Relaxed structures from a DFT study of W at the coincidence interface of Ir(111) with N-terminated wurtzite AlN(000-1)

They can include metastable forms and reference structures, such as a clean host or a free molecule. Learned potentials proposed many of the starting structures, and made any amorphous part.

A periodic cell (Al36Ir68N36W), relaxed in r2SCAN with the first 30 atoms held:
141
Lattice="8.1561 4.7089 0 -8.1561 4.7089 0 0 0 23.4527" pbc="T T T"
N -0.908 1.564 20.079
N -3.626 3.134 20.088
N 1.811 3.134 20.088
N -3.626 6.273 20.079
N 1.811 6.273 20.079
N -0.908 7.843 20.088
N -6.345 4.703 20.174
N -0.908 4.703 20.174
N 4.53 4.703 20.174
Al -2.703 1.592 20.73
Al 2.735 1.592 20.73
Al 0.014 3.104 20.73
Al -2.753 4.704 20.73
Al 2.684 4.704 20.73
Al 8.121 4.704 20.73
Al 0.016 6.301 20.73
Al -2.704 7.813 20.73
Al 2.733 7.813 20.73
Ir -2.273 2.333 23.183
Ir 3.165 2.333 23.183
Ir 0.44 2.362 23.183
Ir -6.345 4.703 23.171
Ir -3.609 4.707 23.183
Ir -0.908 4.703 23.171
Ir 1.828 4.707 23.183
Ir 4.53 4.703 23.171
Ir 7.265 4.707 23.183
Ir 0.446 7.042 23.183
Ir -2.278 7.071 23.183
Ir 3.159 7.071 23.183
Ir -0.908 1.564 1.943
Ir 1.822 1.558 1.928
Ir -4.997 3.911 1.929
Ir -2.269 3.932 1.928
Ir 0.441 3.91 1.929
Ir 3.169 3.931 1.93
Ir 5.877 3.911 1.927
Ir -3.627 6.273 1.949
Ir -0.897 6.267 1.93
Ir 1.81 6.273 1.941
Ir 4.54 6.268 1.929
Ir 0.448 8.639 1.929
Ir -3.625 3.124 4.116
Ir 1.803 3.137 4.116
Ir -0.901 7.847 4.116
Ir 0.467 0.791 4.157
Ir -0.925 3.142 4.157
Ir 4.516 3.137 4.16
Ir -4.979 5.475 4.16
Ir -2.258 5.501 4.16
Ir 0.452 5.475 4.153
Ir 3.183 5.495 4.154
Ir 5.893 5.471 4.156
Ir 1.8 7.852 4.155
Ir -2.267 2.349 6.363
Ir 3.179 2.345 6.381
Ir 0.454 2.352 6.363
Ir -6.347 4.702 6.372
Ir -3.623 4.713 6.381
Ir -0.902 4.703 6.371
Ir 1.809 4.705 6.357
Ir 4.53 4.709 6.372
Ir 7.252 4.703 6.363
Ir -2.273 7.056 6.382
Ir 0.455 7.062 6.358
Ir 3.174 7.055 6.358
Ir -0.905 1.566 8.622
Ir 1.795 1.575 8.583
Ir -2.263 3.898 8.583
Ir 0.485 3.937 8.586
Ir 3.19 3.871 8.594
Ir 5.908 3.933 8.583
Ir -4.95 3.96 8.593
Ir -0.957 6.283 8.594
Ir 1.814 6.274 8.614
Ir 4.502 6.294 8.587
Ir 0.452 8.592 8.587
W -3.625 6.274 8.686
Ir 0.308 0.537 10.727
Ir -0.625 3.131 10.727
Ir 4.765 3.173 10.739
Ir -2.351 5.266 10.739
Ir 3.043 5.272 10.722
Ir -5.135 5.671 10.739
Ir 0.329 5.709 10.722
Ir 5.753 5.735 10.728
Ir 2.063 7.84 10.722
N 0.01 0.024 12.732
N -0.031 3.13 12.732
N 5.408 3.122 12.728
N -2.717 4.735 12.728
N 2.735 4.738 12.725
N 0.02 6.242 12.725
N 5.456 6.25 12.732
N -5.413 6.256 12.728
N 2.68 7.841 12.725
Al -3.63 3.135 13.176
Al 1.814 3.138 13.176
Al -0.906 7.84 13.176
Al -0.907 1.565 13.296
Al -6.348 4.708 13.274
Al -0.909 4.699 13.273
Al 4.535 4.705 13.274
Al -3.626 6.274 13.297
Al 1.811 6.274 13.294
N -3.628 3.134 15.114
N 1.812 3.136 15.114
N -0.906 7.842 15.114
N -0.907 1.565 15.187
N -6.344 4.706 15.168
N -0.91 4.704 15.168
N 4.531 4.702 15.168
N -3.626 6.274 15.188
N 1.811 6.274 15.184
Al 2.709 1.569 15.733
Al -5.432 3.141 15.732
Al 0.005 3.141 15.732
Al -2.72 4.695 15.733
Al 2.72 4.696 15.732
Al -0.01 6.276 15.732
Al 5.427 6.276 15.732
Al -2.712 7.848 15.733
Al 0.001 9.404 15.732
N -5.437 3.143 17.632
N 0.001 3.143 17.632
N 5.438 3.142 17.633
N -2.714 4.697 17.633
N 2.724 4.698 17.632
N -5.447 6.271 17.633
N -0.009 6.27 17.632
N 5.428 6.271 17.632
N 0.005 9.407 17.632
Al -0.908 1.564 18.191
Al -3.626 3.134 18.207
Al 1.811 3.134 18.207
Al -6.345 4.704 18.229
Al -0.908 4.703 18.229
Al 4.53 4.703 18.229
Al -3.626 6.273 18.191
Al 1.811 6.273 18.192
Al -0.907 7.843 18.207

A periodic cell (Al36Ir68N36W), relaxed in r2SCAN with the first 30 atoms held:
141
Lattice="8.1561 4.7089 0 -8.1561 4.7089 0 0 0 23.4527" pbc="T T T"
N -0.908 1.564 20.079
N -3.626 3.134 20.088
N 1.811 3.134 20.088
N -3.626 6.273 20.079
N 1.811 6.273 20.079
N -0.908 7.843 20.088
N -6.345 4.703 20.174
N -0.908 4.703 20.174
N 4.53 4.703 20.174
Al -2.703 1.592 20.73
Al 2.735 1.592 20.73
Al 0.014 3.104 20.73
Al -2.753 4.704 20.73
Al 2.684 4.704 20.73
Al 8.121 4.704 20.73
Al 0.016 6.301 20.73
Al -2.704 7.813 20.73
Al 2.733 7.813 20.73
Ir -2.273 2.333 23.183
Ir 3.165 2.333 23.183
Ir 0.44 2.362 23.183
Ir -6.345 4.703 23.171
Ir -3.609 4.707 23.183
Ir -0.908 4.703 23.171
Ir 1.828 4.707 23.183
Ir 4.53 4.703 23.171
Ir 7.265 4.707 23.183
Ir 0.446 7.042 23.183
Ir -2.278 7.071 23.183
Ir 3.159 7.071 23.183
Ir -0.91 1.565 1.939
Ir 1.824 1.561 1.929
Ir -4.996 3.914 1.932
Ir -2.269 3.932 1.928
Ir 0.443 3.915 1.928
Ir 3.169 3.934 1.936
Ir 5.877 3.912 1.927
Ir -3.625 6.276 1.944
Ir -0.895 6.268 1.93
Ir 1.812 6.274 1.943
Ir 4.54 6.268 1.932
Ir 0.449 8.642 1.929
Ir -3.623 3.13 4.129
Ir 1.815 3.138 4.132
Ir -4.981 5.469 4.141
Ir 0.449 5.481 4.143
Ir 5.908 5.484 4.13
Ir -0.909 7.847 4.128
Ir 0.469 0.794 4.156
Ir -0.916 3.146 4.157
Ir 4.516 3.148 4.162
Ir -2.258 5.501 4.156
Ir 3.184 5.498 4.164
Ir 1.798 7.846 4.157
Ir 7.244 4.706 6.35
Ir -2.266 2.347 6.36
Ir 0.45 2.349 6.368
Ir 3.171 2.355 6.372
Ir -6.341 4.702 6.367
Ir -3.628 4.698 6.359
Ir -0.908 4.708 6.37
Ir 1.821 4.705 6.386
Ir 4.504 4.696 6.414
Ir -2.261 7.054 6.363
Ir 0.448 7.059 6.363
Ir 3.173 7.063 6.37
Ir -0.898 1.568 8.616
Ir 1.792 1.606 8.584
Ir -4.959 3.948 8.586
Ir -2.261 3.884 8.592
Ir 0.504 3.943 8.601
Ir 5.897 3.95 8.575
Ir -3.64 6.295 8.616
Ir -0.932 6.291 8.587
Ir 1.802 6.276 8.619
Ir 4.496 6.281 8.592
Ir 0.452 8.605 8.585
W 3.18 3.884 8.669
Ir 0.323 0.551 10.725
Ir -0.648 3.13 10.726
Ir 4.852 3.105 10.73
Ir -2.396 5.259 10.725
Ir 3.057 5.296 10.732
Ir -5.116 5.723 10.727
Ir 0.318 5.711 10.724
Ir 5.768 5.699 10.722
Ir 2.058 7.866 10.721
N 0.01 0.019 12.725
N -0.036 3.123 12.724
N -2.711 4.728 12.723
N 2.729 4.722 12.72
N -5.419 6.237 12.726
N 0.018 6.24 12.725
N 5.454 6.237 12.723
N 2.681 7.827 12.717
N 5.399 3.127 12.753
Al -3.628 3.127 13.171
Al 1.811 3.127 13.172
Al -0.909 7.836 13.179
Al -0.91 1.558 13.293
Al -6.346 4.694 13.269
Al -0.91 4.697 13.268
Al 4.526 4.694 13.277
Al -3.628 6.267 13.299
Al 1.809 6.263 13.293
N -3.628 3.129 15.109
N 1.81 3.128 15.111
N -0.907 7.838 15.115
N -0.91 1.559 15.184
N -6.346 4.698 15.165
N -0.909 4.699 15.165
N 4.525 4.702 15.172
N -3.629 6.267 15.188
N 1.81 6.267 15.183
Al 0.004 3.135 15.73
Al -2.72 4.689 15.731
Al 2.717 4.689 15.733
Al -5.45 6.27 15.732
Al -0.011 6.271 15.732
Al 5.425 6.272 15.732
Al -2.716 7.845 15.729
Al 2.723 7.844 15.73
Al 0 9.4 15.732
N -5.438 3.139 17.631
N 0 3.14 17.631
N 5.437 3.14 17.631
N -2.714 4.694 17.632
N 2.722 4.695 17.633
N -5.448 6.268 17.632
N -0.01 6.268 17.632
N 5.427 6.269 17.632
N 0.004 9.404 17.632
Al -0.908 1.562 18.191
Al -3.627 3.131 18.207
Al 1.81 3.131 18.207
Al -6.346 4.7 18.228
Al -0.909 4.7 18.228
Al 4.529 4.701 18.228
Al -3.627 6.271 18.19
Al 1.81 6.271 18.191
Al -0.909 7.84 18.206

A periodic cell (Al36Ir69N36W), relaxed in r2SCAN with the first 30 atoms held:
142
Lattice="8.1561 4.7089 0 -8.1561 4.7089 0 0 0 23.4527" pbc="T T T"
N -0.908 1.564 20.079
N -3.626 3.134 20.088
N 1.811 3.134 20.088
N -3.626 6.273 20.079
N 1.811 6.273 20.079
N -0.908 7.843 20.088
N -6.345 4.703 20.174
N -0.908 4.703 20.174
N 4.53 4.703 20.174
Al -2.703 1.592 20.73
Al 2.735 1.592 20.73
Al 0.014 3.104 20.73
Al -2.753 4.704 20.73
Al 2.684 4.704 20.73
Al 8.121 4.704 20.73
Al 0.016 6.301 20.73
Al -2.704 7.813 20.73
Al 2.733 7.813 20.73
Ir -2.273 2.333 23.183
Ir 3.165 2.333 23.183
Ir 0.44 2.362 23.183
Ir -6.345 4.703 23.171
Ir -3.609 4.707 23.183
Ir -0.908 4.703 23.171
Ir 1.828 4.707 23.183
Ir 4.53 4.703 23.171
Ir 7.265 4.707 23.183
Ir 0.446 7.042 23.183
Ir -2.278 7.071 23.183
Ir 3.159 7.071 23.183
Ir -0.912 1.563 1.941
Ir 1.821 1.558 1.927
Ir -4.997 3.91 1.922
Ir -2.271 3.931 1.923
Ir 0.44 3.911 1.926
Ir 3.168 3.931 1.927
Ir 5.877 3.911 1.921
Ir -3.625 6.27 1.941
Ir -0.897 6.267 1.922
Ir 1.811 6.276 1.941
Ir 4.541 6.268 1.923
Ir 0.449 8.64 1.922
Ir 0.464 0.786 4.148
Ir -3.626 3.134 4.12
Ir -0.914 3.14 4.148
Ir 1.811 3.134 4.121
Ir 4.519 3.142 4.148
Ir -4.986 5.479 4.148
Ir -2.266 5.503 4.131
Ir 0.451 5.476 4.148
Ir 3.179 5.492 4.148
Ir 5.902 5.48 4.131
Ir -0.907 7.842 4.122
Ir 1.798 7.837 4.131
Ir -6.34 4.683 6.329
Ir -0.926 4.709 6.33
Ir 4.544 4.717 6.329
Ir 0.457 2.341 6.353
Ir -2.263 2.357 6.352
Ir 3.177 2.356 6.355
Ir -3.632 4.703 6.351
Ir 1.804 4.706 6.355
Ir 7.243 4.706 6.36
Ir -2.262 7.052 6.359
Ir 0.457 7.064 6.36
Ir 3.177 7.053 6.351
Ir -0.942 1.537 8.595
Ir 1.774 1.575 8.584
Ir -4.965 3.927 8.578
Ir -2.269 3.899 8.579
Ir 0.481 3.947 8.583
Ir 3.181 3.881 8.583
Ir 5.912 3.937 8.582
Ir -3.583 6.254 8.594
Ir -0.932 6.283 8.583
Ir 1.808 6.319 8.595
Ir 4.515 6.286 8.579
Ir 0.457 8.601 8.583
W 1.813 3.134 10.626
Ir 0.351 0.624 10.727
Ir -0.778 3.132 10.726
Ir 4.717 3.121 10.726
Ir -2.375 5.288 10.724
Ir 3.107 5.377 10.726
Ir -5.048 5.601 10.727
Ir 0.369 5.657 10.727
Ir 5.771 5.686 10.725
Ir 2.041 7.848 10.723
N 0.01 0.034 12.725
N 5.399 3.125 12.724
N -2.701 4.736 12.736
N 0.027 6.246 12.725
N 5.455 6.243 12.736
N 2.682 7.844 12.736
N 2.721 1.571 12.768
N 0.001 3.13 12.769
N 2.712 4.704 12.768
Al -3.626 3.135 13.177
Al -0.907 7.844 13.161
Al -0.907 1.561 13.302
Al -6.353 4.706 13.277
Al -0.902 4.711 13.277
Al 4.533 4.696 13.276
Al -3.622 6.276 13.301
Al 1.809 6.277 13.301
Al 1.811 3.135 13.387
N -3.626 3.135 15.117
N -0.907 7.843 15.107
N -0.908 1.567 15.195
N 1.811 3.135 15.228
N -6.345 4.706 15.175
N -0.905 4.704 15.175
N 4.528 4.702 15.175
N -3.628 6.272 15.194
N 1.814 6.273 15.195
Al -5.431 3.142 15.736
Al -2.717 4.694 15.736
Al -0.01 6.279 15.737
Al 5.427 6.276 15.736
Al -2.711 7.848 15.736
Al -0.001 9.403 15.736
Al -0.019 3.141 15.773
Al 2.732 4.716 15.773
Al -5.435 6.255 15.773
N -5.437 3.143 17.634
N 5.439 3.142 17.634
N -2.713 4.698 17.634
N -0.01 6.271 17.634
N 5.427 6.271 17.634
N 0.005 9.406 17.634
N -0.007 3.143 17.655
N 2.728 4.704 17.655
N -5.444 6.264 17.655
Al -0.911 1.561 18.2
Al -3.626 3.134 18.21
Al 1.811 3.134 18.213
Al -6.347 4.699 18.24
Al -0.91 4.707 18.24
Al 4.535 4.704 18.24
Al -3.622 6.272 18.2
Al 1.81 6.278 18.2
Al -0.907 7.843 18.211

A periodic cell (Al36Ir68N36W), relaxed in r2SCAN with the first 30 atoms held:
141
Lattice="8.1561 4.7089 0 -8.1561 4.7089 0 0 0 23.4527" pbc="T T T"
N -0.908 1.564 20.079
N -3.626 3.134 20.088
N 1.811 3.134 20.088
N -3.626 6.273 20.079
N 1.811 6.273 20.079
N -0.908 7.843 20.088
N -6.345 4.703 20.174
N -0.908 4.703 20.174
N 4.53 4.703 20.174
Al -2.703 1.592 20.73
Al 2.735 1.592 20.73
Al 0.014 3.104 20.73
Al -2.753 4.704 20.73
Al 2.684 4.704 20.73
Al 8.121 4.704 20.73
Al 0.016 6.301 20.73
Al -2.704 7.813 20.73
Al 2.733 7.813 20.73
Ir -2.273 2.333 23.183
Ir 3.165 2.333 23.183
Ir 0.44 2.362 23.183
Ir -6.345 4.703 23.171
Ir -3.609 4.707 23.183
Ir -0.908 4.703 23.171
Ir 1.828 4.707 23.183
Ir 4.53 4.703 23.171
Ir 7.265 4.707 23.183
Ir 0.446 7.042 23.183
Ir -2.278 7.071 23.183
Ir 3.159 7.071 23.183
Ir -0.91 1.563 1.942
Ir 1.82 1.559 1.931
Ir -5 3.913 1.927
Ir -2.271 3.932 1.928
Ir 0.438 3.912 1.929
Ir 3.166 3.93 1.927
Ir 5.876 3.91 1.924
Ir -3.628 6.271 1.944
Ir -0.898 6.27 1.931
Ir 1.809 6.274 1.939
Ir 4.536 6.265 1.934
Ir 0.448 8.641 1.929
Ir -3.628 3.135 4.121
Ir 1.808 3.133 4.128
Ir -2.26 5.501 4.146
Ir 0.452 5.474 4.147
Ir 3.181 5.498 4.15
Ir -0.911 7.843 4.128
Ir 0.46 0.792 4.154
Ir -0.923 3.138 4.156
Ir 4.512 3.142 4.152
Ir -4.988 5.475 4.155
Ir 5.891 5.473 4.15
Ir 1.793 7.849 4.154
Ir -3.64 4.711 6.338
Ir 1.818 4.71 6.337
Ir 7.248 4.686 6.345
Ir -2.267 2.346 6.355
Ir 0.454 2.359 6.377
Ir 3.164 2.354 6.367
Ir -6.354 4.705 6.369
Ir -0.911 4.706 6.353
Ir 4.529 4.702 6.371
Ir -2.272 7.058 6.368
Ir 0.45 7.052 6.372
Ir 3.167 7.057 6.358
Ir -2.277 3.88 8.538
Ir -0.916 1.581 8.625
Ir 1.78 1.566 8.599
Ir -4.963 3.938 8.576
Ir 3.167 3.893 8.59
Ir 5.915 3.94 8.601
Ir -3.633 6.259 8.619
Ir -0.95 6.277 8.585
Ir 1.817 6.272 8.622
Ir 4.496 6.279 8.577
Ir 0.445 8.589 8.588
Ir 0.463 3.917 8.657
Ir 0.295 0.548 10.738
Ir 4.768 3.13 10.724
W -0.669 3.171 10.729
Ir -2.383 5.188 10.734
Ir 3.055 5.269 10.733
Ir -5.104 5.685 10.734
Ir 0.299 5.74 10.729
Ir 5.753 5.781 10.732
Ir 2.109 7.849 10.729
N 0.016 0.023 12.737
N -0.031 3.13 12.659
N 5.405 3.134 12.715
N 2.733 4.74 12.733
N -5.414 6.248 12.728
N 0.026 6.26 12.738
N 2.695 7.841 12.738
N -2.69 1.555 12.751
N -2.696 4.728 12.763
Al -3.625 3.139 13.2
Al 1.831 3.137 13.182
Al -0.909 7.847 13.179
Al -0.904 1.549 13.306
Al -6.339 4.702 13.272
Al -0.902 4.733 13.289
Al 4.537 4.71 13.267
Al -3.619 6.277 13.293
Al 1.818 6.281 13.298
N -3.624 3.136 15.13
N 1.814 3.136 15.109
N -0.905 7.845 15.116
N -0.897 1.572 15.186
N -6.34 4.706 15.169
N -0.895 4.7 15.171
N 4.537 4.706 15.165
N -3.62 6.276 15.185
N 1.816 6.276 15.189
Al 2.715 1.567 15.733
Al -5.429 3.143 15.739
Al 0.015 3.142 15.745
Al -2.713 4.697 15.735
Al 2.726 4.699 15.732
Al -0.002 6.281 15.737
Al 5.432 6.278 15.736
Al -2.71 7.852 15.735
Al 0.007 9.405 15.735
N -5.435 3.144 17.636
N 0.005 3.143 17.637
N 5.44 3.144 17.633
N -2.709 4.7 17.633
N 2.727 4.698 17.631
N -5.444 6.272 17.631
N -0.007 6.272 17.633
N 5.432 6.271 17.633
N 0.007 9.408 17.632
Al -0.905 1.565 18.195
Al -3.623 3.135 18.208
Al 1.816 3.135 18.21
Al -6.343 4.705 18.232
Al -0.905 4.705 18.234
Al 4.533 4.704 18.231
Al -3.623 6.275 18.193
Al 1.814 6.274 18.194
Al -0.906 7.844 18.209

A periodic cell (Al36Ir69N36W), relaxed in r2SCAN with the first 30 atoms held:
142
Lattice="8.1561 4.7089 0 -8.1561 4.7089 0 0 0 23.4527" pbc="T T T"
N -0.908 1.564 20.079
N -3.626 3.134 20.088
N 1.811 3.134 20.088
N -3.626 6.273 20.079
N 1.811 6.273 20.079
N -0.908 7.843 20.088
N -6.345 4.703 20.174
N -0.908 4.703 20.174
N 4.53 4.703 20.174
Al -2.703 1.592 20.73
Al 2.735 1.592 20.73
Al 0.014 3.104 20.73
Al -2.753 4.704 20.73
Al 2.684 4.704 20.73
Al 8.121 4.704 20.73
Al 0.016 6.301 20.73
Al -2.704 7.813 20.73
Al 2.733 7.813 20.73
Ir -2.273 2.333 23.183
Ir 3.165 2.333 23.183
Ir 0.44 2.362 23.183
Ir -6.345 4.703 23.171
Ir -3.609 4.707 23.183
Ir -0.908 4.703 23.171
Ir 1.828 4.707 23.183
Ir 4.53 4.703 23.171
Ir 7.265 4.707 23.183
Ir 0.446 7.042 23.183
Ir -2.278 7.071 23.183
Ir 3.159 7.071 23.183
Ir -0.909 1.566 1.933
Ir 1.82 1.556 1.926
Ir -4.998 3.91 1.924
Ir -2.267 3.93 1.929
Ir 0.44 3.913 1.921
Ir 3.168 3.932 1.927
Ir 5.876 3.91 1.924
Ir -3.63 6.272 1.937
Ir -0.897 6.268 1.922
Ir 1.81 6.271 1.937
Ir 4.54 6.266 1.922
Ir 0.446 8.638 1.929
Ir 0.463 0.783 4.145
Ir -3.628 3.135 4.114
Ir -0.921 3.143 4.146
Ir 1.812 3.131 4.114
Ir 4.519 3.141 4.149
Ir -2.264 5.503 4.133
Ir 0.448 5.476 4.146
Ir 3.182 5.493 4.149
Ir 5.9 5.478 4.132
Ir -0.908 7.843 4.123
Ir 1.797 7.841 4.13
Ir -4.985 5.479 4.155
Ir -2.264 2.347 6.345
Ir 0.442 2.355 6.319
Ir -3.618 4.707 6.348
Ir 1.805 4.7 6.347
Ir 3.168 7.045 6.322
Ir -2.248 7.062 6.337
Ir 3.171 2.354 6.358
Ir -6.343 4.704 6.356
Ir -0.911 4.704 6.365
Ir 4.535 4.706 6.36
Ir 7.247 4.706 6.365
Ir 0.458 7.063 6.36
Ir -4.95 3.926 8.54
Ir 3.231 3.912 8.548
Ir 0.447 3.953 8.546
Ir -0.921 1.549 8.597
Ir 1.809 1.501 8.589
Ir -2.267 3.881 8.578
Ir 5.931 3.923 8.591
Ir -3.623 6.246 8.617
Ir -0.936 6.29 8.598
Ir 1.82 6.298 8.593
Ir 4.506 6.291 8.565
Ir 0.448 8.583 8.592
Ir 1.839 3.143 10.594
Ir 0.344 0.561 10.728
Ir -0.746 3.137 10.735
Ir 4.73 3.128 10.732
Ir -2.425 5.25 10.723
Ir 3.108 5.387 10.732
Ir 0.35 5.684 10.732
Ir 5.746 5.759 10.731
Ir 2.089 7.873 10.726
W -5.08 5.606 10.758
N 0.004 0.027 12.736
N 5.398 3.13 12.73
N -5.394 6.208 12.729
N 0.022 6.243 12.723
N -0.044 3.123 12.783
N -2.716 4.733 12.754
N 2.738 4.739 12.776
N 5.453 6.247 12.752
N 2.686 7.849 12.764
Al -3.625 3.13 13.202
Al -0.91 7.84 13.169
Al -0.917 1.556 13.313
Al 1.809 3.132 13.278
Al -6.373 4.679 13.314
Al -0.913 4.706 13.281
Al 4.541 4.705 13.29
Al -3.595 6.277 13.33
Al 1.809 6.279 13.305
N -3.627 3.133 15.136
N -0.91 7.841 15.114
N -0.911 1.561 15.205
N 1.813 3.13 15.162
N -6.35 4.707 15.193
N -0.91 4.707 15.179
N 4.532 4.702 15.185
N -3.628 6.275 15.208
N 1.808 6.275 15.198
Al -5.432 3.138 15.747
Al -2.717 4.693 15.748
Al -0.012 6.278 15.741
Al 5.426 6.275 15.748
Al -2.71 7.852 15.747
Al -0.008 9.402 15.748
Al -0.008 3.14 15.751
Al 2.724 4.705 15.752
Al -5.444 6.269 15.764
N -5.438 3.143 17.641
N -0.002 3.143 17.643
N 5.438 3.142 17.641
N -2.714 4.698 17.641
N 2.724 4.7 17.643
N -5.447 6.269 17.649
N -0.011 6.271 17.638
N 5.426 6.27 17.642
N 0.003 9.405 17.641
Al -0.91 1.563 18.198
Al -3.627 3.134 18.213
Al 1.81 3.135 18.213
Al -6.347 4.701 18.239
Al -0.908 4.705 18.237
Al 4.53 4.704 18.238
Al -3.624 6.273 18.2
Al 1.809 6.274 18.198
Al -0.908 7.842 18.214

A slab (Al36Ir69N36W, net moment 1.7 μB), relaxed in r2SCAN with the first 30 atoms held:
142
Lattice="8.1561 4.7089 0 -8.1561 4.7089 0 0 0 34.36" pbc="T T F"
N -0.908 1.564 13.789
N -3.626 3.134 13.798
N 1.811 3.134 13.798
N -3.626 6.273 13.789
N 1.811 6.273 13.789
N -0.908 7.843 13.798
N -6.345 4.703 13.885
N -0.908 4.703 13.885
N 4.53 4.703 13.885
Al -2.703 1.592 14.441
Al 2.735 1.592 14.441
Al 0.014 3.104 14.441
Al -2.753 4.704 14.441
Al 2.684 4.704 14.441
Al 8.121 4.704 14.441
Al 0.016 6.301 14.441
Al -2.704 7.813 14.441
Al 2.733 7.813 14.441
Ir -2.273 2.333 16.893
Ir 3.165 2.333 16.893
Ir 0.44 2.362 16.893
Ir -6.345 4.703 16.882
Ir -3.609 4.707 16.893
Ir -0.908 4.703 16.882
Ir 1.828 4.707 16.893
Ir 4.53 4.703 16.882
Ir 7.265 4.707 16.893
Ir 0.446 7.042 16.893
Ir -2.278 7.071 16.893
Ir 3.159 7.071 16.893
W -1.814 3.132 5.45
N -2.64 1.702 6.278
N -0.162 3.133 6.277
N -2.64 4.564 6.276
N 2.706 4.721 6.537
N -5.448 6.257 6.536
N 0.015 6.301 6.521
N -2.7 7.842 6.538
N 2.689 7.843 6.523
N 0.012 9.388 6.523
Al 1.906 3.133 6.906
Al 4.483 4.622 6.901
Al -6.357 4.683 6.896
Al 1.799 6.295 6.9
Al -3.674 6.355 6.906
Al -0.883 7.844 6.9
Al -0.802 1.384 7.124
Al -3.835 3.135 7.123
Al -0.802 4.887 7.115
N 1.766 3.134 8.848
N 4.553 4.743 8.838
N -3.603 6.234 8.849
N -0.919 1.584 8.942
N -3.603 3.134 8.941
N -6.346 4.701 8.913
N -0.918 4.685 8.93
N 1.81 6.276 8.926
N -0.905 7.843 8.925
Al 2.716 4.714 9.373
Al -5.447 6.26 9.372
Al 0.013 6.3 9.439
Al -2.709 7.847 9.373
Al 2.68 7.847 9.438
Al 0.021 9.382 9.438
Al 0.008 3.139 9.495
Al -2.72 4.713 9.495
Al 5.428 6.26 9.495
N 5.422 3.141 11.325
N 2.731 4.694 11.325
N -5.438 6.276 11.325
N -5.438 3.142 11.362
N -0.003 3.142 11.379
N -8.151 4.706 11.362
N -2.712 4.705 11.379
N -0.009 6.262 11.363
N 5.43 6.264 11.378
Al -0.904 1.558 11.907
Al -3.634 3.134 11.912
Al 1.825 3.134 11.894
Al -6.34 4.711 11.908
Al -0.904 4.71 11.943
Al 4.522 4.691 11.921
Al -3.633 6.286 11.889
Al 1.815 6.266 11.878
Al -0.916 7.843 11.883
Ir -0.909 1.563 19.11
Ir 1.82 1.558 19.092
Ir -4.997 3.912 19.091
Ir -2.269 3.93 19.093
Ir 0.44 3.912 19.091
Ir 3.168 3.93 19.093
Ir 5.877 3.912 19.091
Ir -3.628 6.272 19.11
Ir -0.898 6.267 19.093
Ir 1.809 6.272 19.11
Ir 4.539 6.267 19.093
Ir 0.45 8.639 19.093
Ir 0.455 0.785 21.32
Ir -3.627 3.134 21.294
Ir -0.915 3.139 21.311
Ir 1.81 3.134 21.294
Ir 4.522 3.139 21.311
Ir -4.987 5.479 21.31
Ir -2.263 5.494 21.32
Ir 0.45 5.48 21.31
Ir 3.174 5.494 21.32
Ir 5.887 5.479 21.31
Ir -0.909 7.843 21.294
Ir 1.804 7.848 21.311
Ir -2.268 2.353 23.531
Ir 0.455 2.353 23.541
Ir 3.169 2.353 23.531
Ir -6.343 4.703 23.516
Ir -3.63 4.701 23.541
Ir -0.906 4.703 23.516
Ir 1.808 4.701 23.541
Ir 4.532 4.703 23.516
Ir 7.245 4.702 23.541
Ir -2.264 7.062 23.541
Ir 0.451 7.062 23.531
Ir 3.174 7.062 23.541
Ir -0.897 1.562 25.747
Ir -2.29 3.9 25.749
Ir 3.148 3.899 25.748
Ir -3.614 6.271 25.747
Ir 1.823 6.271 25.747
Ir 0.429 8.608 25.749
Ir 1.819 1.592 25.751
Ir -4.964 3.908 25.774
Ir 0.473 3.909 25.773
Ir 5.911 3.908 25.774
Ir -0.899 6.301 25.752
Ir 4.537 6.301 25.752
Ir 0.525 0.729 27.827
Ir -2.191 5.436 27.828
Ir 3.242 5.431 27.828
Ir -1 3.126 27.858
Ir 4.437 3.126 27.858
Ir -5.007 5.585 27.862
Ir 0.434 5.583 27.863
Ir 5.867 5.584 27.863
Ir 1.718 7.838 27.857
